Calculated properties

Task: estimate the r2SCAN+rVV10 result for a lone Sr atom on free-standing trigonal-prismatic (1H) monolayer MoS2 with two O replacing the stacked S pair of one column (at its adsorption site).
Answer: Bader charge of Sr 1.64 e, shortest Sr-O distance 2.22 Å, shortest Sr-S distance 2.88 Å and shortest Sr-Mo distance 3.52 Å